When MnS8V4 in C2/m, No. 12 is calculated with r²SCAN, the E_above_hull is 6 meV/atom, the E_coh is 4.64 eV per atom and the crystal density is 3.70 g/cm^3.